Computed values

Crystal & Case & Method & Remark & Result \\
\hline
Mg atom on the Ga site of a Ga dangling bond backed by three N, near the interface of SiO2 on the polar faces of Al0.25Ga0.75N & interface 1: metal-face Al0.25Ga0.75N(0001)/SiO2, 0.6 Å into Al0.25Ga0.75N & HISS & one site in one model; a hybrid's energy for a metal is a doubtful reference; not checked against measurements & passivation reaction energy (negative if exothermic) exchanging atoms with hcp Mg and α-Ga (Fermi level at mid-gap of Al0.25Ga0.75N) -0.93 eV \\
a Ga dangling bond (backed by three N) with Mg in place of the Ga near the interface of SiO2 on the polar faces of GaN & 0.6 Å into the GaN from interface 1, the Ga face, (0001), of GaN against SiO2 & DFT-r2SCAN & one site in one model; not checked against measurements & passivation reaction energy (negative if exothermic) exchanging atoms with hcp Mg and α-Ga (Fermi level at mid-gap of GaN) -0.84 eV \\
Mg atom on the Ga site of a Ga dangling bond backed by three N, near the interface of Si3N4 on the polar faces of GaN & 0.6 Å inside GaN from interface 1, Si3N4/GaN on the (0001) Ga face & DFT-r2SCAN & one site in one model; not checked against measurements & passivation reaction energy (negative if exothermic) exchanging atoms with hcp Mg and α-Ga (Fermi level at mid-gap of GaN) -0.81 eV \\